r2SCAN and HSE06 run on IrK4O4 [C2/m] finished: vibrational frequency with the highest IR intensity = 580 1/cm, infrared intensity I_IR of the strongest IR-active phonon = 1344 km/mol, sum of IR intensities = 3779 km/mol, largest ω_LO among the polar modes = 689 1/cm